Computed values

transition-state theory on rev-vdW-DF2//r2SCAN+rVV10 run on methylated amorphous SiO2 (a model of SiOCH), with 2.8 Si-CH3 and 1.4 OH per nm², (2,4-dimethylpentadienyl)(ethylcyclopentadienyl)ruthenium adsorbed on a full inhibitor layer of (dimethylamino)trimethylsilane (bound by SiMe3(NMe2) + H* → SiC3H9* + C2H7N; 0.7 per nm²), 1.45 nm² cell, gas at 10 Pa (remark: not checked against measurements; one patch of a glass that a learned potential made; the slab may have a lower form; with estimated vibrations) finished: lg θeq for molecular adsorption at 250 °C, with no reactions considered = -9.9